* Ta4GaGeC2 (P-6m2): DFT-r2SCAN enthalpy of formation -0.54 eV atom⁻¹
* CsRb2CeF6 (P21/c): r2SCAN+U magnetisation μ_0M 0.050 T
* NaAgSr2Cl6 (R3): r2SCAN+rVV10 ⟨V_Bader⟩(Na) 8.9 Å3, ⟨V_Bader⟩(Ag) 20.0 Å3, ⟨V_Bader⟩(Sr) 19.2 Å3, ⟨V_Bader⟩(Cl) 34.2 Å3
* Sc4Ni2Ru (R-3m): DFT-r2SCAN interband imaginary permittivity ε″ at 0.5 eV 38, interband imaginary permittivity ε″ at 0.75 eV 46, interband imaginary permittivity ε″ at 1 eV 39, interband imaginary permittivity ε″ at 1.25 eV 29, interband imaginary permittivity ε″ at 1.5 eV 21, interband imaginary permittivity ε″ at 2 eV 9.3
* Ca2PdAu3Zn4 (P-4m2): DFT-r2SCAN real part of the dielectric function at 633 nm -13, Im(ε) at 633 nm 12
* Sr2UNpO6 (P21/c): r2SCAN+U nearest-neighbour Np–O distance 2.24 angstrom, nearest-neighbour U–O distance 2.25 angstrom, nearest-neighbour Sr–O distance 2.50 angstrom
* Nb3VMn4 (P4/mmm): DFT-r2SCAN mean ε2 over 800–2500 nm (interband only, no Drude term) 38
* La4Ru3C5 (C2/m): DFT-r2SCAN Drude plasma energy ħΩ_p 1.71 eV, root-mean-square Fermi velocity 2.31 ×10⁵ m/s, resistivity–mean free path product (ρλ) 42.9 ×10⁻¹⁶ Ω m², minimum unscreened plasma frequency 0.96 eV, ω_p,max 2.15 eV, resistivity × MFP along the best axis 29.0 ×10⁻¹⁶ Ω m²
* Ca2BiPdO6 (P21/c): DFT-r2SCAN second-order elastic constant C46 3.3 GPa
* PbIn2Br4 (C2/m): DFT-HSE06 theoretical minimum direct band gap 1.36 eV, theoretical band gap including spin-orbit coupling 1.17 eV, theoretical direct band gap with SOC 1.17 eV
* LaCu2Zn10 (Fmmm): DFT-r2SCAN real part of the dielectric function at 633 nm -12, Im(ε) at 633 nm 32
* MnIn2Br4 (Fddd): r2SCAN+U+rVV10 electron mass parallel to the b-axis 0.53 mₑ, a-axis electron effective mass 1.2 mₑ, conduction-band effective mass along c 2.0 mₑ
* La12In3Bi (P4/mmm): DFT-r2SCAN modulus of rigidity 21.9 GPa, Young's modulus 54.7 GPa, transverse contraction ratio 0.25, ρ 7.03 g/cm3, modulus of hydrostatic compression 36.4 GPa, universal anisotropy index A^U 0.33
* La3Cu4Au2 (C2/m): DFT-r2SCAN Drude plasma energy ħΩ_p 4.68 eV, root-mean-square Fermi velocity 5.57 ×10⁵ m/s, resistivity–mean free path product (ρλ) 13.1 ×10⁻¹⁶ Ω m², minimum unscreened plasma frequency 3.83 eV, ω_p,max 5.11 eV, resistivity × MFP along the best axis 11.1 ×10⁻¹⁶ Ω m²
* Cs2Au2P2S6 (C2/m): r2SCAN+rVV10 enthalpy of formation -0.73 eV atom⁻¹
* Zr6CoPt2 (Amm2): DFT-r2SCAN perceptual lightness L* 80, a* coordinate in CIELAB color space -1, b* value 2, CIELAB chroma C* 3